DFT results

| formula | symmetry | case | theory | remark | result |
|---|---|---|---|---|---|
| β-Si3N4 | P63/m | P on Si's site next to a vacancy of N, charge -3, spin 1/2, on the N site with 3 Si at a mean 1.74 Å, about Cs symmetry, nucleus: N with 3 Si at 1.72 to 1.77 Å, 3.08 Å from the atom with the most spin, mean of 2 alike | r2SCAN on HSE06 geometries | its atoms moved far from the named sites; in a test radical the isotropic part was over 25% off the all-electron value | a_iso(¹⁴N) 16.2 MHz; b(¹⁴N) in A∥ = a + 2b 1.79 MHz |
| α-Al2O3 | - | N_{O}-N_{O} pair, charge +1, spin 1/2, about C1 symmetry, nucleus: N with 1 N at 1.42 Å and 3 Al at 1.86 to 2.01 Å, part of the defect, 1.42 Å from the atom with the most spin | DD-PBE0 on HSE06 geometries | - | a_iso(¹⁴N) 5.01 MHz; b(¹⁴N) in A∥ = a + 2b 14.1 MHz; Voronoi spin population of the atom 0.248 electrons |
| GaN | - | Al_{Ga}-v_{Ga} pair, charge 0, spin 3/2, about Cs symmetry, nucleus: N with 3 Ga at 1.92 to 1.93 Å, with the most spin, mean of 2 alike | HSE06 | - | a_iso(¹⁴N) 12.6 MHz; b(¹⁴N) in A∥ = a + 2b 10.9 MHz; ¹⁴N quadrupole coupling constant e²qQ/h 3.26 MHz; η 0.04; Voronoi spin population of the atom 0.710 electrons; s contribution to the site's PAW-sphere spin magnetisation 0.022 electrons |
| ZrSiO4 | I4_1/amd | N_{O}, charge 0, spin 1/2, about Cs symmetry, nucleus: N with 1 Si at 1.71 Å and 2 Zr at 2.19 to 2.28 Å, part of the defect and with the most spin | r2SCAN on HSE06 geometries | in a test radical the isotropic part was over 25% off the all-electron value | a_iso(¹⁴N) 46.2 MHz; b(¹⁴N) in A∥ = a + 2b 38.2 MHz |
| Si2N2O | Cmc2_1 | Al_{Si}-v_{O} pair, charge 0, spin 1/2, about C1 symmetry, nucleus: N with 2 Si at 1.69 to 1.70 Å and 1 Al at 1.80 Å, 3.88 Å from the atom with the most spin | DD-PBE0 on HSE06 geometries | this charge is never the stable one | a_iso(¹⁴N) 9.12 MHz; b(¹⁴N) in A∥ = a + 2b 1.42 MHz; ¹⁴N quadrupole coupling constant e²qQ/h -1.79 MHz; Voronoi spin population of the atom 0.027 electrons |
| BN | F-43m | v_{N}, charge 0, spin 1/2, about D2d symmetry, nucleus: N with 4 B at 1.56 Å, 2.9 Å from the atom with the most spin, mean of 2 alike | DD-PBE0 on HSE06 geometries | - | a_iso(¹⁴N) 0.38 MHz; b(¹⁴N) in A∥ = a + 2b 0.15 MHz; ¹⁴N quadrupole coupling constant e²qQ/h -0.10 MHz; Voronoi spin population of the atom 0.000 electrons |
| InGaZnO4 | P2/m | N_{O}-Sn_{Ga} pair, Ga and Zn ordered in rows, charge +1, spin 1/2, on the O site with 2 Ga and 2 Zn at a mean 2.03 Å, about C1 symmetry, nucleus: N with 1 Ga at 1.92 Å, 1 Zn at 1.98 Å and 1 Sn at 2.03 Å, part of the defect and with the most spin | r2SCAN on HSE06 geometries | in a test radical the isotropic part was over 25% off the all-electron value | a_iso(¹⁴N) 55.7 MHz; b(¹⁴N) in A∥ = a + 2b 37.6 MHz |
| AlN | - | v_{Al}-v_{N} pair, charge -1, spin 1/2, about Cs symmetry, nucleus: N with 4 Al at 1.84 to 1.93 Å, 3.13 Å from the atom with the most spin, mean of 2 alike | HSE06 | - | a_iso(¹⁴N) 6.16 MHz; b(¹⁴N) in A∥ = a + 2b 1.55 MHz; ¹⁴N quadrupole coupling constant e²qQ/h 0.45 MHz; η 0.43; Voronoi spin population of the atom 0.030 electrons; s contribution to the site's PAW-sphere spin magnetisation 0.002 electrons |